Computed values

formula & symmetry & system & method & remark & result \\
\hline
HfZrO4 & No. 7 & Ga–Ti defect pair (Ga_Hf–Ti_Hf), an ordered alloy & PBE0 & the host may rearrange around Ga_Hf–Ti_Hf(+1) & ε(+/0) − E_v 1.01 eV \\
Li2SrGeS4 & No. 121 & Sr-site vacancy, in the growth that favours it most & r2SCAN with HSE06 band edges & further charges may be stable & formation energy for E_F in the middle of the band gap 0.81 eV \\
AlGaN (Al fraction 0.75) & No. 186 & random mixed crystal & r2SCAN meta-GGA & - & formation energy per atom -1.38 eV atom⁻¹ \\
Bi7Nb3O18 & P1 & Cr on Nb's site, site 1a at 0.83 0.64 0.79 & r2SCAN with HSE06 band edges & - & PL FWHM (300 K, hole capture, initial charge -2) 0.55 eV \\
λ-PrBO3 & - & F substituting for O, site 4c at 0.1 0.25 0.57, in the growth that favours it most & r2SCAN with HSE06 band edges & - & formation energy (charge +1, Fermi level at VBM) -2.65 eV; formation energy (charge 0, Fermi level at VBM) 2.42 eV; formation energy (charge -1, Fermi level at VBM) 6.49 eV \\
Sn3(P2O7)2 & No. 2 & - & r2SCAN+rVV10 & - & formation energy per atom -2.14 eV atom⁻¹ \\
A-type La2O3 & - & Sr–Zr defect pair (Sr_La–Zr_La) & HSE06 hybrid DFT & the host may rearrange around Sr_La–Zr_La(-1) & ε(0/-) − E_v 4.84 eV; E_c − ε(0/-) 0.47 eV; ε(-/2-) − E_v 4.98 eV; E_c − ε(-/2-) 0.33 eV \\
AgMg2AlSe4 & I-42m & Cr on Mg's site & r2SCAN+rVV10 with HSE06 band edges & - & 0–0 transition energy for electron capture starting from charge state +1 2.01 eV; lattice relaxation energy for electron capture by the +1 charge state 0.31 eV; ⟨ħω⟩ (e⁻ capture, initial q = +1) 30 meV; HR factor S, lower limit (e⁻ capture, charge state +1) 10.5; classical barrier for nonradiative electron capture in the +1 charge state 2.28 eV; vertical emission energy for radiative electron capture by the +1 state 1.70 eV \\